Calculated properties

[rev-vdW-DF2//r²SCAN+rVV10] amorphous SiO2 with a free OH density of 1.4 nm⁻², etch step (*O)3Si(OH) + HF(g) → (*O)2SiF(OH) + *OH (HF breaking the Si-O back bond), initial d(Si-O) = 1.62, 1.63, 1.65, 1.66 Å at the reacting Si, 1.66 Å bond broken, cell area 1.45 nm² (remark: not checked against measurements; one patch of a glass that a learned potential made; one site of one small amorphous model; the surface is metastable, as it has a lower form): initial-state adsorption energy Ead (negative for binding) = -0.37 eV, relative energy of the product (separated reactants = 0) = -1.68 eV, E(product) − E(separated reactants) at the best site found = -1.77 eV
[HSE06-D3(BJ)//r²SCAN+rVV10] Si(100)-(2×1) surface with every surface dimer terminated by one F per atom, etch step (*Ge)2SiF2 + HF(g) → (*Ge)SiF3 + *GeH (HF breaking the Si-Ge back bond; once the site has reacted with 1 F2; Ge in place of two of the site's Si neighbours), cell area 1.18 nm² (remark: not checked against measurements): binding energy of the reactant on the surface before reaction (negative if bound) = -0.25 eV, energy of reaction, separated reactants to product = -0.91 eV
[rev-vdW-DF2//r²SCAN+rVV10] 2×1-reconstructed Si(001) with rebonded SB steps, otherwise H-terminated, reaction SiH2Cl2(g) → SiH2Cl* + Cl* (dissociative adsorption; SiH2Cl goes to the Ge atom and Cl to the Si atom) at two neighbouring rebonded atoms at a step's foot (bare Si and bare Ge), surface supercell of 4.73 nm² (remark: not checked against measurements): pre-reaction adsorption energy, negative when bound = -0.66 eV, product energy referenced to the separated reactants = -2.30 eV